Calculated properties

crystal  space group  case  method  remark  result
rock-salt MgO with 2 Zr and 4 Li on Mg sites in a 16-formula-unit supercell  -  lowest-energy arrangement found, stress-free, space group C2/m, pseudocubic axes with a ≤ b ≤ c, single domain at 0 K, clamped strain  LDA  the same calculation in r2SCAN+rVV10 missed its lab check; r2SCAN+rVV10 misses the rise in permittivity seen in real (Be,Mg)O films  ⟨ε_s⟩ 13.3; ε_a(0) 13.5; total (electronic + ionic) dielectric constant along b 13.2; static k value in the c direction 13.2
AlN(0001) with 0.75 F per top-layer Al atom  -  C atom (bonded to 3 H and Al, and to Al of the surface) of intact adsorbed AlMe2Cl, coverage = 1.00/nm2  HSE06 ΔSCF on r²SCAN+rVV10 geometries  its lab check passed, but had no case like this; the slab has an unscreened polarization field; the slab's own field lowers the top's lines by roughly 0.55 eV against the substrate's; at best metastable, as a reacted form is lower; a bond of the surface opens  C 1s core-level binding energy (CLBE, from the surface's pre-adsorption vacuum level, aligned to one measured peak) 290.33 eV
Ru  P63/mmc  ordered alloy with Ga on 1 of 16 Ru sites, neutral Ru15Ga cell of symmetry P-6m2, in tension along [0001], other stresses relaxed  RPBE  -  true tensile stress σ at ε = 15% 27.9 GPa
the reaction N2O* → N2* + O* on Mo(110) precovered with 10.7 CO per nm²  -  1.12 nm² cell  harmonic transition-state theory on RPBE//rev-vdW-DF2  the layer rearranges into a higher form than its reference, and a lower one may exist; any barrier to entering the layer is left out  log10 γ (reaction probability per gas-phase collision with the surface, no blocking by the layer, 300 °C) -9.1